Calculations on NiZrAs (Pnma) with r²SCAN yield a mean ε2 over 800–2500 nm (interband only, no Drude term) of 27. With r²SCAN, we obtain for Al4Rh5Cr (P4/mmm) a worst-axis ρ0λ of 42.3 ×10⁻¹⁶ Ω m².